Calculated properties

an InGaP2(112) [zincblende (110)]/magnesium germanium arsenide (110) stack was studied in r2SCAN+rVV10, where its work of separation equals 1.67 J m-2, its shortest interatomic distance across the interface equals 2.37 Å and its interface dipole energy equals 0.20 eV.
Within r2SCAN+rVV10 with HSE06 band edges, a tungsten mononitride (10-10) contact on barium antimonate (11-20) (remark: this method failed a lab check: a barrier's change between two metals on one substrate) is found to have an n-SBH of 1.46 eV and a p-SBH of 3.41 eV.
Within r2SCAN+rVV10 with HSE06 band edges, the germanium(110)/zinc thioaluminate (110) interface is found to have a valence band offset (Ge relative to ZnAl2S4) of 2.37 eV and a conduction band offset (Ge relative to ZnAl2S4) of -0.37 eV.
Within r2SCAN+rVV10 with dielectric-dependent hybrid r2SCAN band edges, the silver gallium sulfide (110)/gallium phosphide (110) interface (remark: this method missed its lab check) is found to have a valence band offset (AgGaS2 relative to GaP) of -0.48 eV and a conduction band offset (AgGaS2 relative to GaP) of -0.13 eV.
a film of Pd3Sn on silicon(100) was studied in r2SCAN with HSE06 band edges (remark: this method failed its lab check), where its n-SBH equals 0.55 eV and its p-SBH equals 0.57 eV.
bilayer PdI2O6 was studied in r2SCAN+rVV10 (remark: this method failed a lab check: normal stiffness), where its out-of-plane interlayer stiffness equals 147.0 GPa/nm.
Within r2SCAN+rVV10, potassium(110) bonded to baddeleyite-structured hafnium oxide (111) (remark: this method failed a lab check: a work of adhesion's change between two substrates) is found to have a work of separation of 0.37 J m-2, a min(W_sep, 2γ_metal) of 0.26 J m-2 and an angle of contact of 0 degrees.
a crystalline Ti3ZrN4 electrode on a-ZrO2, with 4.5 interfacial O atoms per nm² was studied in r2SCAN with HSE06 band edges (remark: a learned potential made the glass; doubtful), where its p-SBH equals 3.512 eV.
Within a dielectric-dependent hybrid with spin–orbit coupling, the interface of β-Ga2O3 with β-Al1.25In0.25Ga0.5O3 on β-Al0.25Ga1.75O3(010) (remark: this method failed a lab check: barrier for holes) is found to have a valence band offset (β-Ga2O3 relative to β-Al1.25In0.25Ga0.5O3) of 0.112 eV.
Cmc21 Ge2ON2(110) on Fd-3m ZnAl2O4(111) was studied in r2SCAN+rVV10, where its shortest interatomic distance across the interface equals 1.81 Å.
Within r2SCAN+rVV10, a cubic zinc sulfide (110)/bismuth ferrite (11-20) stack is found to have a work of separation of 1.06 J m-2, a shortest interatomic distance across the interface of 1.95 Å and an interface dipole potential of 1.29 eV.
Within r2SCAN+rVV10, a dinickel silicide (101)/aluminum phosphide (110) stack is found to have a shortest interatomic distance across the interface of 2.16 Å and an interface dipole potential of 0.18 eV.
Within r2SCAN with HSE06 band edges, a largely disordered Tl3Cr electrode on a-Al2O3, with 4.5 interfacial O atoms per nm² (remark: a learned potential made the glass; doubtful) is found to have a p-SBH of 3.514 eV.
Within r2SCAN+rVV10 with HSE06 band edges, the hexagonal cadmium selenide (11-20)/strontium molybdate (112) interface is found to have a valence band offset (CdSe relative to SrMoO4) of 2.38 eV and a conduction band offset (CdSe relative to SrMoO4) of -1.34 eV.
Within HSE06 with r2SCAN's spin-orbit shift, a bilayer with magnesium thioaluminate on top of antimonene is found to have a theoretical energy gap of antimonene of 1.466 eV and a theoretical energy gap of MgAl2S4 of 3.018 eV.
platinum(111) bonded to bixbyite-structured indium oxide (110) was studied in r2SCAN+rVV10, where its interlayer distance at the interface equals 2.00 Å.
Within r2SCAN with hybrid band edges, an a-Mg0.7Ta0.3O1.45/germanium stack (remark: a learned potential made the glass; this method failed its lab check) is found to have an electron barrier height of 2.639 eV and a hole barrier height of 2.986 eV.
a titanium disilicide (010) [Cmcm]/calcium sulfide (100) stack was studied in r2SCAN+rVV10, where its shortest interatomic distance across the interface equals 2.76 Å and its interface dipole potential equals 0.80 eV.
Within r2SCAN with HSE06 band edges, a film of vanadium dihydride on 6H-SiC(0001) (remark: this method failed its lab check) is found to have an n-SBH of 0.25 eV and a p-SBH of 2.65 eV.
a film of NiGa on 4H-SiC(000-1) was studied in r²SCAN, where its interface energy E_int equals 1.75 J m-2.
a CuIr electrode on a-SiO2 was studied in r2SCAN with HSE06 band edges (remark: a learned potential made the glass; doubtful), where its p-SBH equals 5.006 eV.
amorphous Nd0.6Sc0.4O1.29N0.14 on monolayer WSe2 was studied in r²SCAN (remark: a learned potential made the glass; this method failed its lab check), where its density of the dielectric equals 5.622 g/cm3 and its optical dielectric constant of the insulator equals 4.430.
crystalline Ir3Zr on amorphous ZrO2 with 2 O/nm² between them was studied in r²SCAN (remark: a learned potential made the glass), where its separated-electrode WF equals 4.449 eV and its unrelaxed work of separation equals 4.050 J m-2.
nickel monoaluminide (110) bonded to molybdenum diboride (01−12) was studied in r2SCAN+rVV10, where its work of separation equals 2.88 J m-2, its min(W_sep, 2γ_metal) equals 2.88 J m-2 and its interlayer distance at the interface equals 1.89 Å.
Within r²SCAN, a film of PdIn on 3C-SiC(110) is found to have an interface energy E_int of 1.82 J m-2.
Within r2SCAN+rVV10 with HSE06 band edges, a scandium monosilicide (111) contact on hexagonal cadmium selenide (11-20) (remark: this method failed a lab check: a barrier's change between two metals on one substrate) is found to have an n-SBH of -0.11 eV and a p-SBH of 1.56 eV.
Within r2SCAN+rVV10 with HSE06 band edges, Pnma GeS(100) on I-42d CuInSe2(110) is found to have a valence band offset (GeS relative to CuInSe2) of -0.06 eV and a conduction band offset (GeS relative to CuInSe2) of 0.88 eV.
Within r²SCAN, a Hf3La electrode on a-HfSiO4 (remark: a learned potential made the glass; this method failed a lab check: effective work function on HfO₂) is found to have an EWF of 3.747 eV.
Al replacing Ge or Si at the interface of SiO2 grown on Si0.75Ge0.25(001) (2D concentration of 0.83×10¹⁴ atoms per cm²) was studied in r²SCAN (remark: includes band bending; an idealized interface; this method failed its lab check), where its ΔV_dopant (electron energy, SiO2 − Si0.75Ge0.25) equals 0.44 eV.
Within r2SCAN with HSE06 band edges, a film of Y3Si5 on Cd2SeTe(001) (remark: this method failed a lab check: a barrier's change between two contacts on one III–V crystal; this method failed a lab check: a barrier's change between two nitrides or other such compounds on Si or Ge) is found to have an n-SBH of -0.23 eV and a p-SBH of 1.33 eV.
cobalt aluminide (110) bonded to rock salt-structured tantalum nitride (001) was studied in r2SCAN+rVV10, where its angle of contact equals 81 degrees and its interlayer distance at the interface equals 2.08 Å.
a copper zinc germanium selenide (001)/antimony trisulfide (100) stack was studied in r2SCAN+rVV10, where its work of separation equals 0.41 J m-2, its shortest interatomic distance across the interface equals 2.22 Å and its interface dipole potential equals 0.38 eV.